Calculated properties

hydroxylated anatase TiO2(001) (4.7 terminal OH nm⁻²), reaction O-H* + ZnEt2 → O-ZnEt* + C2H6 (first ligand exchange), 1.28 nm² supercell by RPBE//r²SCAN+rVV10 (remark: r2SCAN+rVV10 missed its lab check on barriers) => activation energy from the adsorbed state 0.40 eV, TS energy vs. separated reactants 0.76 eV, reverse barrier from the adsorbed products 1.75 eV, overall reaction barrier, maximum energy rise from any state to a subsequent state, including product desorption 0.76 eV
Si(110) surface with its remaining dangling bonds terminated by H, reaction Al(CH3)3(g) → Al(CH3)2* + CH3* (dissociative adsorption) at two bonded surface atoms (bare Si and bare Si), 1.25 nm² supercell by HSE06-D3(BJ)//r²SCAN+rVV10 with a CCSD(T) cluster correction (remark: r2SCAN+rVV10 missed its lab check on barriers; a barrierless path may exist; the saddle may be that of another motion) => activation energy from the adsorbed state 0.02 eV, TS energy vs. separated reactants -0.77 eV, reverse activation energy 1.95 eV